Computed values

Crystal	System	Method	Remark	Result
amorphous In-Ga oxide (In:Ga = 3:1)	O atom (of a hydroxyl; neighbours In at 2.18 Å (which has 5 O), In at 2.25 Å (5 O), In at 2.29 Å (6 O); H at 1.007 Å; 1.01 Å from the defect) at interstitial H (charge +1; as a hydroxyl; nearest metals In at 2.5 Å, In at 2.7 Å, In at 2.7 Å, Ga at 2.8 Å and Ga at 2.9 Å)	r2SCAN meta-GGA	such values missed their lab check; a learned potential made the glass; includes a lasting rearrangement of the glass	¹⁷O C_Q -4.33 MHz; η (EFG) 0.57
amorphous InGaZnO4 of low density (5.53 g/cm³)	O atom (bonded to 1 In, 1 Ga and 2 Zn; to 2 Ga and 3 Zn without the defect; 2.97 Å from the defect) at interstitial H (charge +1; as a hydroxyl; nearest metals In at 2.5 Å, Zn at 2.6 Å, In at 2.6 Å, Zn at 2.7 Å and Ga at 2.9 Å)	LAK on r2SCAN geometries	such values missed their lab check; a learned potential made the glass; includes a lasting rearrangement of the glass	¹⁷O C_Q -3.08 MHz
amorphous oxide with a metal composition of In:Ga:Zn = 1:3:2	O atom (bonded to 3 Ga; 3.65 Å from the defect) at an O vacancy holding one H (charge -1; as H on metal; the missing O was bonded to 1 In and 2 Ga; nearest metals Ga at 1.5 Å, Ga at 1.7 Å, In at 2.7 Å, Zn at 3.1 Å and In at 3.5 Å)	HSE06 on r2SCAN geometries	such values missed their lab check; a learned potential made the glass; metals trap two of the electrons, and in HSE06 such forms are almost never as stable as charge +1	¹⁷O C_Q 5.31 MHz
amorphous oxide with a metal composition of In:Ga:Zn = 2:1:1	O atom (bonded to 1 In and 2 Ga; 3.10 Å from the defect) at an O vacancy (charge 0; the missing O was bonded to 2 In and 2 Zn; nearest metals In at 1.3 Å, In at 1.8 Å, Zn at 2.3 Å, Zn at 2.7 Å and Ga at 3.5 Å)	LAK on r2SCAN geometries	such values missed their lab check; a learned potential made the glass; includes a lasting rearrangement of the glass	¹⁷O C_Q 4.73 MHz
amorphous oxide of Ga and Zn in the atomic ratio 5:1	O atom (bonded to 3 Ga; 3.52 Å from the defect) at interstitial H (charge +1; as a hydroxyl; nearest metals Ga at 2.5 Å, Ga at 2.5 Å, Zn at 2.5 Å, Zn at 2.5 Å and Ga at 2.6 Å)	LAK on r2SCAN geometries	such values missed their lab check; a learned potential made the glass; includes a lasting rearrangement of the glass	¹⁷O C_Q 5.24 MHz
amorphous In-Ga-Zn oxide (In:Ga:Zn = 5:1:3)	O atom (bonded to 1 In and 3 Zn; 3.79 Å from the defect) at interstitial H (charge -1; as a hydroxyl; nearest metals Zn at 2.4 Å, In at 2.6 Å, Zn at 2.6 Å, In at 2.7 Å and Zn at 2.9 Å)	LAK on r2SCAN geometries	such values missed their lab check; a learned potential made the glass; it may ionize in a larger cell; metals trap two of the electrons, and in HSE06 such forms are almost never as stable as charge +1; includes a lasting rearrangement of the glass	¹⁷O C_Q 2.70 MHz
amorphous oxide of In and Ga in the atomic ratio 2:1	O atom (bonded to 3 In; to 4 In without the defect; 3.70 Å from the defect) at an O vacancy (charge 0; the missing O was bonded to 1 In and 2 Ga; nearest metals In at 1.7 Å, Ga at 1.8 Å, Ga at 2.5 Å, Ga at 3.3 Å and In at 3.4 Å)	r2SCAN meta-GGA	such values missed their lab check; a learned potential made the glass; includes a lasting rearrangement of the glass	¹⁷O C_Q 4.61 MHz; η (EFG) 0.51
amorphous oxide of Ga and Zn in the atomic ratio 2:1	O atom (bonded to 2 Ga and 2 Zn at 1.96 to 2.13 Å), quenched structure 2, no defects	r2SCAN meta-GGA	such values missed their lab check; a learned potential made the glass	¹⁷O C_Q -2.93 MHz; η (EFG) 0.25
amorphous oxide with a metal composition of In:Ga:Zn = 4:1:1	O atom (bonded to 3 In and 1 Zn; to 2 In and 1 Zn without the defect; 3.03 Å from the defect) at an O vacancy (charge +2; the missing O was bonded to 3 In and 1 Zn; nearest metals In at 2.4 Å, In at 2.6 Å, Zn at 2.6 Å, In at 2.7 Å and In at 3.3 Å)	LAK on r2SCAN geometries	such values missed their lab check; a learned potential made the glass	¹⁷O C_Q -1.86 MHz
amorphous oxide with a metal composition of In:Ga:Zn = 3:1:1	O atom (bonded to 4 In; 3.68 Å from the defect) at an O vacancy (charge +2; the missing O was bonded to 2 In and 2 Zn; nearest metals Zn at 2.2 Å, In at 2.4 Å, In at 2.5 Å, Zn at 2.7 Å and Ga at 3.4 Å)	LAK on r2SCAN geometries	such values missed their lab check; a learned potential made the glass	¹⁷O C_Q -1.67 MHz
amorphous oxide of In and Zn in the atomic ratio 1:5	O atom (bonded to 4 Zn; 3.21 Å from the defect) (the lower in coupling of 2 such) at an O vacancy (charge 0; the missing O was bonded to 4 Zn; nearest metals Zn at 1.7 Å, Zn at 1.9 Å, Zn at 2.1 Å, Zn at 2.8 Å and Zn at 2.9 Å)	HSE06 on r2SCAN geometries	such values missed their lab check; a learned potential made the glass; it may ionize in a larger cell; the sign means little, as η is near 1	¹⁷O C_Q 1.98 MHz
amorphous In-Ga-Zn oxide (In:Ga:Zn = 2:2:1)	O atom (bonded to 2 In and 1 Ga at 1.80 to 2.12 Å) (the lower in coupling of 2 such), defect-free, quenched sample 2	r2SCAN meta-GGA	such values missed their lab check; a learned potential made the glass	¹⁷O C_Q -3.72 MHz; η (EFG) 0.72
amorphous In-Ga-Zn oxide (In:Ga:Zn = 1:3:6)	O atom (bonded to 1 In and 3 Zn; 3.28 Å from the defect) at an O vacancy (charge 0; the missing O was bonded to 1 Ga and 3 Zn; nearest metals Zn at 1.4 Å, Zn at 1.6 Å, Zn at 2.0 Å, Ga at 2.5 Å and Zn at 2.9 Å)	r2SCAN meta-GGA	such values missed their lab check; a learned potential made the glass	¹⁷O C_Q 2.11 MHz; η (EFG) 0.57
amorphous Ga2O3 (a-Ga2O3)	O atom (bonded to 3 Ga at 1.87 to 1.98 Å), quenched structure 3, no defects	HSE06 on r2SCAN geometries	such values missed their lab check; a learned potential made the glass	¹⁷O C_Q 5.03 MHz
amorphous oxide of Ga and Zn in the atomic ratio 1:1	O atom (bonded to 1 Ga and 3 Zn; 3.84 Å from the defect) at interstitial H (charge +1; as a hydroxyl; nearest metals Ga at 2.2 Å, Zn at 2.4 Å, Zn at 2.5 Å, Zn at 2.6 Å and Ga at 2.7 Å)	LAK on r2SCAN geometries	such values missed their lab check; a learned potential made the glass	¹⁷O C_Q 1.95 MHz
amorphous In-Ga-Zn oxide (In:Ga:Zn = 5:1:6)	O atom (bonded to 2 In and 2 Zn; 2.68 Å from the defect) at an O vacancy holding two H (charge +2; as one H on metal and a hydroxyl; the missing O was bonded to 3 In; nearest metals In at 2.0 Å, In at 2.3 Å, In at 2.6 Å, In at 2.9 Å and In at 3.3 Å)	LAK on r2SCAN geometries	such values missed their lab check; a learned potential made the glass	¹⁷O C_Q -1.03 MHz
amorphous oxide with a metal composition of In:Ga:Zn = 1:2:1	O atom (bonded to 1 In, 1 Ga and 1 Zn; to 1 In, 1 Ga and 2 Zn without the defect; 3.55 Å from the defect) at interstitial H (charge +1; as a hydroxyl; nearest metals Ga at 2.4 Å, Ga at 2.4 Å, Zn at 2.4 Å, Ga at 2.7 Å and Zn at 2.8 Å)	HSE06 on r2SCAN geometries	such values missed their lab check; a learned potential made the glass	¹⁷O C_Q 4.57 MHz
amorphous oxide with a metal composition of In:Ga:Zn = 1:4:1	O atom (bonded to 2 In and 2 Ga; 2.50 Å from the defect) at an O vacancy holding one H (charge -1; as H on metal; the missing O was bonded to 1 In and 2 Ga; nearest metals Ga at 1.7 Å, In at 1.8 Å, Ga at 2.3 Å, Ga at 3.2 Å and Ga at 3.3 Å)	HSE06 on r2SCAN geometries	such values missed their lab check; a learned potential made the glass; metals trap two of the electrons, and in HSE06 such forms are almost never as stable as charge +1	¹⁷O C_Q 3.39 MHz
amorphous oxide of In and Ga in the atomic ratio 1:1	O atom (bonded to 1 In and 2 Ga; 2.78 Å from the defect) at interstitial H (charge -1; as a hydroxyl; nearest metals Ga at 2.3 Å, In at 2.5 Å, In at 2.8 Å, In at 3.1 Å and In at 3.4 Å)	r2SCAN meta-GGA	such values missed their lab check; a learned potential made the glass; metals trap two of the electrons, and in HSE06 such forms are almost never as stable as charge +1; includes a lasting rearrangement of the glass	¹⁷O C_Q 4.77 MHz; η (EFG) 0.25
amorphous oxide with a metal composition of In:Ga:Zn = 4:2:3	O atom (bonded to 2 In and 1 Ga; 3.51 Å from the defect) at an O vacancy (charge 0; the missing O was bonded to 2 In and 1 Ga; nearest metals Ga at 1.6 Å, In at 1.8 Å, In at 1.9 Å, In at 3.1 Å and Ga at 3.3 Å)	HSE06 on r2SCAN geometries	such values missed their lab check; a learned potential made the glass	¹⁷O C_Q 5.14 MHz
amorphous oxide with a metal composition of In:Ga:Zn = 2:3:1	O atom (bonded to 3 In at 2.09 to 2.16 Å), quenched structure 1, no defects	r2SCAN with semicore states	such values missed their lab check; a learned potential made the glass	¹⁷O C_Q 3.75 MHz
amorphous oxide of In and Zn in the atomic ratio 1:3	O atom (bonded to 1 In and 3 Zn at 2.00 to 2.17 Å), quenched structure 2, no defects	HSE06 on r2SCAN geometries	such values missed their lab check; a learned potential made the glass	¹⁷O C_Q 3.04 MHz
amorphous In-Zn oxide (In:Zn = 1:1)	O atom (bonded to 2 In and 2 Zn; 2.95 Å from the defect) at an O vacancy holding one H (charge +1; as H on metal; the missing O was bonded to 2 In and 1 Zn; nearest metals Zn at 1.9 Å, In at 1.9 Å, In at 2.1 Å, Zn at 3.4 Å and Zn at 3.5 Å)	r2SCAN meta-GGA	such values missed their lab check; a learned potential made the glass	¹⁷O C_Q 1.50 MHz; η (EFG) 0.51
amorphous oxide with a metal composition of In:Ga:Zn = 1:1:2	O atom (bonded to 2 Ga and 1 Zn at 1.85 to 2.04 Å), quenched structure 6, no defects	r2SCAN with semicore states	such values missed their lab check; a learned potential made the glass	¹⁷O C_Q 5.86 MHz